Simulation summary

Within PBEsol, a neutral antimony vacancy (V_Sb) in tetragonal Ni₉SiSb₂ in #123 (48-site supercell) is found to have a DOS within ~0.4 eV of EF of 0.724 states/eV per atom.